Simulation summary

HISS gives a vacancy of O in monoclinic HfO2 [P21/c] (on the O site with 4 Hf neighbours at a mean 2.20 Å, net spin 0 μB at charge 0 and 1 μB at charge -1) (remark: such values missed their lab check) a vertical absorption energy for exciting an electron from the defect at charge -1 to the conduction band of 1.37 eV.